* orthorhombic molybdenum monoboride, +1.6% uniaxial strain along [010], other dimensions held: PET-MAD-S 1.6 (machine-learned potential) E(ε) − E(0) 3.225 meV per atom, uniaxial stress (tension positive) 6.056 GPa
* SnSc6Te10 (space group R-3m): HSE06+D3 lattice parameter a 4.162 Å, lattice parameter c 103.6 Å, crystallographic density Dx 5.332 g/cc, mean nearest-neighbor separation 2.901 Å, shortest center-to-vertex distance in the Sn coordination polyhedron 3.108 Å, maximum distance from Sn to its first-shell neighbors 3.108 Å